Calculated properties

monoclinic ordered Sr0.5Ca0.5Br2 (space group No. 13) was studied in optB86b-vdW, where its mean atomic volume equals 34.3 Å³/atom. tetragonal Ba2BiH (space group No. 139) was studied in r2SCAN+rVV10, where its mean atomic volume equals 33.6 Å³/atom.